First-principles data

We ran rev-vdW-DF2 on NbWS2Te2 [P-6m2] and found that its cell parameter a is 3.319 Å and its length of lattice vector c is 13.65 Å.
We ran r²SCAN+D3(BJ) on WMoSSe3 [Cm] and found that its cell parameter a is 26.42 Å, its b is 3.268 Å, its length of lattice vector c is 5.657 Å, its crystallographic density Dx is 7.629 g cm⁻³, its average distance from each atom to its closest neighbor is 2.465 Å and its β (conventional cell) is 101.9 deg.